When trigonal MgCdPI (P3m1) (-1% (0001) biaxial strain) is calculated with PBEsol+D3(BJ), the volume is 28.0 Å3/atom.
We ran PBEsol on hexagonal TiMoN2 (P-6) (-0.5% uniaxial deformation along [1-100]) and found that its volume is 10.2 Å3/atom.